DFT results

compound & symmetry & system & observed & theory & remark & result \\
\hline
adjacent Nb-on-Mo and O-on-Te substitution pair in suspended monolayer 2H-MoTe2 & - & - & - & r2SCAN+rVV10 with spin–orbit coupling & such values missed their lab check & transition level above valence band (0/-1) 0.35 eV; transition level below conduction band (0/-1) 0.69 eV; transition level relative to the vacuum level (0/-1) -4.60 eV \\
monoclinic HfO2 & - & O-site C adjacent to Hf-site La, on the O site with 3 Hf neighbours at a mean 2.08 Å, net spin 1 μB at charge +2 and 2 μB at charge +1, in a metastable form at charge +1 & - & r2SCAN & it has rearranged away from the named sites; one charge is never the lowest (negative U); this method missed its lab check & transition level above valence band (+2/+1) 3.19 eV; transition level below conduction band (+2/+1) 1.39 eV \\
4H-SiC & - & Si-site B, on the 2b site with 4 C neighbours at a mean 1.89 Å & SiC (4H, P63mc): defect level above the valence band 285 meV, or 0.285 eV (for B, acceptor), defect level above the valence band 300 meV (for B, acceptor, shallowest level) & DD-RSH-CAM & this method missed its lab check & transition level above valence band (0/-1) 0.45 eV; transition level below conduction band (0/-1) 2.89 eV \\
C & Fd-3m & Mg on C's site next to N on C's site, in its lowest form at each charge & - & r2SCAN & - & transition level above valence band (+1/0) 0.90 eV; pressure coefficient of the transition level's height above the valence band (+1/0) 0 meV/GPa; pressure coefficient of the transition level's depth below the conduction band (+1/0) 5 meV/GPa \\